Formula & Space group & Method & Computed E$_g$ [eV] & experiment \\
\hline
HgSe & P$\bar{3}$m1 & r²SCAN+rVV10 & 0.00 & HgSe (F-43m): band gap = 0.0 eV (zero-gap material) \\
BiSbSe$_3$ & P2$_1$/c & HSE & 1.33 & - \\
CaPt$_3$O$_6$ & Cmmm & HSE & 1.11 & - \\
Cu$_2$CdSi$_3$Se$_8$ & C2 & HSE & 1.84 & - \\
CaNi$_2$O$_2$ & P$\bar{3}$m1 & r²SCAN & 1.13 & - \\
Zn$_2$Al$_2$Te$_5$ & P2$_1$ & HSEsol & 2.37 & - \\
InGeTe & R-3m & HSE & 0.00 & - \\
NaCa$_2$Mg$_8$Rh$_4$ & I4/mmm & r²SCAN & 0.00 & - \\